Simulation summary

Compound; System; Method; Remark; Result
extra H atom at an interstitial site near the amorphous HfO2/amorphous SiO2 interface; amorphous HfO2 layer, 5.5 Å away from interface 2, bonded to 1 oxygen when the charge is +2 and to 3 hafnium when it is -1; HSE06; "one site in one model; the H stays a proton, with its electrons on the stack's own atoms; this method missed its lab check"; Fermi contact coupling of 177Hf at the atom carrying the most spin, charge state 0 -51.1 MHz
V_O near the a-HfO2/a-In3GaZn2O8 interface; at a depth of 4.4 Å in amorphous HfO2 from interface 1, 3-fold coordinated by Hf; HSE06; "one site in one model; this method missed its lab check"; Fermi contact coupling of 177Hf at the atom carrying the most spin, charge state +1 205.6 MHz
an O vacancy near the interface of amorphous HfO2 on amorphous Al2O3; 1.9 Å into the amorphous Al2O3 from interface 2, at a site bonded to 3 Al + 1 Hf; HSE06; "one site in one model; this method missed its lab check"; Fermi contact coupling of 177Hf at the atom carrying the most spin, charge state +1 134.2 MHz
V_O near the a-HfO2/a-InGa3Zn2O8 interface; at a depth of 1.0 Å in amorphous HfO2 from interface 1, 3-fold coordinated by Hf; HSE06; "one site in one model; this method missed its lab check"; Fermi contact coupling of 177Hf at the atom carrying the most spin, charge state +1 298.8 MHz